{"formula": "a-InGaZnO₄ at a low density of 5.24 g/cm³", "case": "In atom (bonded to 6 O at 2.09 to 2.33 Å), no defects, quench #6", "xc": "r2SCAN with semicore states", "remark": "such values missed their lab check, which had only other elements; a learned potential made the glass", "quadrupole coupling constant C_Q of ¹¹⁵In [MHz]": -205}
{"formula": "amorphous mixed oxide of indium, gallium and zinc in the atomic proportions 5:1:6", "case": "In atom (bonded to 6 O at 2.06 to 2.28 Å), no defects, quench #1", "xc": "LAK on r2SCAN geometries", "remark": "such values missed their lab check, which had only other elements; a learned potential made the glass", "quadrupole coupling constant C_Q of ¹¹⁵In [MHz]": 176}